formula & system & functional & length of the new Al-N bond in the product [Å] \\
\hline
(10-10) face of AlN with all outermost Al singly NH$_2$-terminated and all outermost N singly H-terminated & reaction N-AlMeCl* + NH2 → N-AlMe(NH2)* + Cl (ligand's substitution by a radical; following N-H* + AlMe2Cl → N-AlMeCl* + CH4; the grafted Al is bonded to one N and one NH2 of the surface), cell area 0.93 nm² & r2SCAN+rVV10 & 1.84 \\